First-principles data

According to revTPSS, tetragonal ordered RhIn0.5Ga0.5 in P4/mmm, #123 has a magnetic moment of 0.0 μB per atom.
At the DFT-r2SCAN level, monoclinic Na3Ni2O6 in C2/m, #12 (remark: the magnetic order is undecided) shows a magnetic moment of 0.1 μB per atom.
At the r2SCAN+rVV10 level, triclinic Ag4Hg3Sn2Se9 in P1, #1 shows a magnetic moment of 0.0 μB per atom.
At the r2SCAN+rVV10 level, NaSbSe2 in P21/c shows a magnetic moment of 0.0 μB per atom.
At the r2SCAN+rVV10 level, AsTe3 in R-3 shows a magnetic moment of 0.0 μB per atom.
At the r2SCAN+rVV10 level, triclinic Mn3PtO4(OH)8 in P-1, #2 shows a magnetic moment of 0.0 μB per atom.
At the r2SCAN+rVV10 level, trigonal IrSiTe3 in P-31m, #162 shows a magnetic moment of 0.0 μB per atom.
At the DFT-r2SCAN level, cubic LiNi2Al in Fm-3m, #225 shows a magnetic moment of 0.1 μB per atom.
According to DFT-r2SCAN, trigonal La2IrBr2 in P-3m1, #164 has a magnetic moment of 0.0 μB per atom.
At the DFT-r2SCAN level, cubic La2Pd6Cu in Fm-3m, #225 shows a magnetic moment of 0.0 μB per atom.
According to r2SCAN+U+rVV10, monoclinic Mn2Ti2F15 in C2, #5 (remark: the magnetic order is undecided) has a magnetic moment of 0.4 μB per atom.
At the DFT-HSE06 level, rhombohedral BaLaMgTaO6 in R3, #146 shows a magnetic moment of 0.0 μB per atom.
According to DFT-r2SCAN, orthorhombic Pt3Zn7 in Imm2, #44 has a magnetic moment of 0.0 μB per atom.
At the DFT-r2SCAN level, Sc7O6N3 in P-31m shows a magnetic moment of 0.0 μB per atom.
At the DFT-r2SCAN level, tetragonal CaHf4O9 in I-4, #82 shows a magnetic moment of 0.0 μB per atom.
According to DFT-r2SCAN, rhombohedral NaCa3IrO6 in R-3c, #167 has a magnetic moment of 0.0 μB per atom.
According to DFT-r2SCAN, HoTaO4 in C2/c (remark: 4f moments left out) has a magnetic moment of 0.0 μB per atom.
At the DFT-r2SCAN level, cubic KWO3 in Pm-3m, #221 shows a magnetic moment of 0.0 μB per atom.
According to DFT-r2SCAN, cubic NaTi4S8 in F-43m, #216 has a magnetic moment of 0.0 μB per atom.
According to DFT-r2SCAN, rhombohedral triberyllium dinitride in R-3c, #167 has a magnetic moment of 0.0 μB per atom.
At the DFT-r2SCAN level, GaAlP2 in R3m shows a magnetic moment of 0.0 μB per atom.
According to r2SCAN+rVV10, trigonal Ba6AgS5 in P-3m1, #164 has a magnetic moment of 0.0 μB per atom.
According to DFT-r2SCAN, monoclinic lanthanum orthotantalate in P2/c, #13 has a magnetic moment of 0.0 μB per atom.
According to r2SCAN0, Lu5MgSc5SiO18 in Cm has a magnetic moment of 0.0 μB per atom.